{"compound": "clean Ru(0001)", "system": "band of the symmetric C-H stretch of CH2 bonded to C and three Ru (one mode per cell) at the reacting site before the step ZnEt* → Zn* + Et* (earlier: ZnEt2 dissociates at its bond to Et), lateral cell size 1.0 nm²", "method": "rev-vdW-DF2", "average interatomic distance in the bonds that stretch [Å]": 1.164}
{"compound": "bare Ge(100), with buckled dimers (p(2×2))", "system": "band of the antisymmetric C-H stretch of CH3 bonded to N (2 modes per cell) at the reacting site after the step SiMe3(NMe2) → SiMe3* + NMe2*, 1.3 nm² cell", "method": "r2SCAN+rVV10", "remark": "the product may have lower forms", "average interatomic distance in the bonds that stretch [Å]": 1.094, "Cartesian harmonic force constant k coupling the two atoms along their bond [eV/Å²]": 29.1}
{"compound": "amorphous InGaZnO4 surface carrying 6.9 × 10¹⁴ OH/cm²", "system": "band of the O-H stretch of weakly hydrogen-bonded OH bonded to two Zn (one mode per cell) at the reacting site after the step O-H* + MoO2Cl2 → O-MoO2Cl* + HCl, lateral cell size 1.2 nm²", "method": "r2SCAN+rVV10", "remark": "one small patch, and a learned potential made the glass; the product may have lower forms", "average interatomic distance in the bonds that stretch [Å]": 0.966, "Cartesian harmonic force constant k coupling the two atoms along their bond [eV/Å²]": 47.6, "H···Cl hydrogen-bond length [Å]": 2.46}
{"compound": "amorphous SiO2 surface carrying 4.1 × 10¹⁴ OH/cm²", "system": "band of the Si-O stretch of OH bonded to Si (the lower in wavenumber of 2 such; one mode per cell) at the reacting site after the step O-H* + O-Hf(OH)3* → (O)2Hf(OH)2* + H2O (earlier: HfCl4 binds at O-H and loses Cl as HCl, then H2O replaces the grafted group's Cl with OH, releasing HCl (three times)), lateral cell size 1.5 nm²", "method": "rev-vdW-DF2", "remark": "one small patch, and a learned potential made the glass; the product may have lower forms", "average interatomic distance in the bonds that stretch [Å]": 1.608}
{"compound": "otherwise H-covered Si(110)", "system": "band of the symmetric Sn-H stretch of SnH3 bonded to Si (one mode per cell) at the reacting site after the step SnH4(g) → SnH3* + H* (at two bonded surface atoms (bare Si and bare Si)), 1.3 nm² cell", "method": "DFT-PBEsol", "remark": "the product may have lower forms", "average interatomic distance in the bonds that stretch [Å]": 1.720}
{"compound": "clean alpha-Al2O3 (0001)", "system": "band of the C-H stretch of CH3 bonded to N (the higher in wavenumber of 2 such; 2 modes per cell) at the reacting site after the step SiMe2(NMe2)2 → SiMe2(NMe2)* + NMe2*, lateral cell size 1.4 nm²", "method": "r2SCAN+rVV10", "remark": "other bonds also changed, which the equation doesn't show; the product may have lower forms", "average interatomic distance in the bonds that stretch [Å]": 1.096, "Cartesian harmonic force constant k coupling the two atoms along their bond [eV/Å²]": 28.9}
{"compound": "Si0.5Ge0.5(100), with OH on each dimer's Si and H on its Ge, on alternate sides of the row", "system": "band of the antisymmetric C-H stretch of CH3 bonded to N (the higher in wavenumber of 2 such; 3 modes per cell) at the reacting site after the step O-H* + Hf(NMe2)4 → O-Hf(NMe2)3* + HNMe2, 1.2 nm² cell", "method": "rev-vdW-DF2", "remark": "one random arrangement of the alloy; the product may have lower forms", "average interatomic distance in the bonds that stretch [Å]": 1.102}
{"compound": "hydroxylated m-HfO2(-111) surface (OH coverage: 2.3 nm⁻² terminal, 2.3 nm⁻² bridging)", "system": "band of the antisymmetric Mo-O stretch of O bonded to Hf and Mo (2 modes per cell) at the reacting site before the step O-H* + O-MoO2Cl* → (O)2MoO2* + HCl (earlier: MoO2Cl2 binds at O-H and loses Cl as HCl), lateral cell size 1.3 nm²", "method": "rev-vdW-DF2", "remark": "other bonds also changed, which the equation doesn't show", "average interatomic distance in the bonds that stretch [Å]": 1.784}
{"compound": "clean Mo(110)", "system": "band of the C-H stretch of CH bonded to two C and two Mo (mixed with the antisymmetric C-H stretch of CH3 bonded to C; one mode per cell) at the reacting site after the step Pt(MeCp)Me3 → Pt(MeCp)Me2* + Me*, lateral cell size 1.1 nm²", "method": "rev-vdW-DF2", "remark": "other bonds also changed, which the equation doesn't show; the product may have lower forms", "average interatomic distance in the bonds that stretch [Å]": 1.100}
{"compound": "hydroxylated hexagonal La2O3(0001), with 10.0 OH per nm²", "system": "band of the antisymmetric La-O stretch of O bonded to Hf and three La (one mode per cell) at the reacting site after the step O-H* + O-HfCl3* → (O)2HfCl2* + HCl (earlier: HfCl4 binds at O-H and loses Cl as HCl), 1.2 nm² cell", "method": "r2SCAN+rVV10", "remark": "one of several forms of this termination; the product may have lower forms", "average interatomic distance in the bonds that stretch [Å]": 2.439, "Cartesian harmonic force constant k coupling the two atoms along their bond [eV/Å²]": 2.2, "contribution of the assigned motion to the band [%]": 50}
{"compound": "β-phase Si3N4 (0001) surface with areal densities of 6.0 NH2/nm² and 6.0 NH/nm²", "system": "band of the free N-H stretch of hydrogen-bonded NH2 bonded to Hf and Si (the lower in wavenumber of 2 such; one mode per cell) at the reacting site before the step N-H* + N-Hf(NH2)3* → (N)2Hf(NH2)2* + NH3 (earlier: HfCl4 binds at N-H and loses Cl as HCl, then NH3 replaces the grafted group's Cl with NH2, releasing HCl (three times)), lateral cell size 1.5 nm²", "method": "DFT-PBEsol", "average interatomic distance in the bonds that stretch [Å]": 1.028}
{"compound": "clean Ir(111)", "system": "band of the antisymmetric Si-F stretch of F bonded to Si (the higher in wavenumber of 2 such; one mode per cell) at the reacting site before the step F* + SiF3* → SiF4 (earlier: SiF4 dissociates at its bond to F), lateral cell size 1.0 nm²", "method": "rev-vdW-DF2", "average interatomic distance in the bonds that stretch [Å]": 1.600}
{"compound": "clean Rh(111)", "system": "band of the C-H stretch of CH bonded to two C and Rh (the higher in wavenumber of 2 such; 4 modes per cell) at the reacting site before the step C5H5* + H* → CpH (earlier: CpH dissociates at a bond to H), lateral cell size 1.0 nm²", "method": "r2SCAN+rVV10", "average interatomic distance in the bonds that stretch [Å]": 1.085, "Cartesian harmonic force constant k coupling the two atoms along their bond [eV/Å²]": 32.6}
{"compound": "ZrO2(-111) (monoclinic, hydroxylated, 4.5 bridging OH/nm²)", "system": "band of the Hf-O stretch of OH bonded to Hf and Zr (mixed with the bend of OH bonded to Hf and Zr; Hf-O stretch of O bonded to Hf and two Zr; one mode per cell) at the reacting site after the step O-H* + HfCl4 → O-HfCl3* + HCl, lateral cell size 1.3 nm²", "method": "r2SCAN+rVV10", "remark": "the product may have lower forms", "average interatomic distance in the bonds that stretch [Å]": 2.062, "Cartesian harmonic force constant k coupling the two atoms along their bond [eV/Å²]": 10.5}
{"compound": "clean W(110)", "system": "band of the Mo-O stretch of O bonded to Mo and W (mixed with the W-O stretch of O bonded to Mo and W; one mode per cell) at the reacting site after the step MoO2Cl2 → MoOCl2* + O*, lateral cell size 1.1 nm²", "method": "r2SCAN+rVV10", "remark": "the product may have lower forms", "average interatomic distance in the bonds that stretch [Å]": 1.905, "Cartesian harmonic force constant k coupling the two atoms along their bond [eV/Å²]": 12.7, "contribution of the assigned motion to the band [%]": 58}
{"compound": "diamond(100)-(2×1), with one H on each dimer atom", "system": "band of the C-H stretch of CH bonded to three C (16 modes per cell), lateral cell size 1.0 nm²", "method": "r2SCAN+rVV10", "average interatomic distance in the bonds that stretch [Å]": 1.097, "Cartesian harmonic force constant k coupling the two atoms along their bond [eV/Å²]": 28.9}